We ran PBEsol on AlCNSi in P3m1 and found that its mean linear thermal expansion coefficient at 300 K (full QHA, PBEsol) is 2.9 ppm/°C and its fraction of the positive thermal expansion canceled by negative-Grüneisen modes at 300 K (PBEsol) is 0.0 %.

We ran r²SCAN+rVV10 on Si(PO4)(OH) in C2/c and found that its density is 3.22 g/cm³, its energy relative to the most stable decomposition products is 9 meV per atom and its atomization energy per atom is 5.49 eV per atom.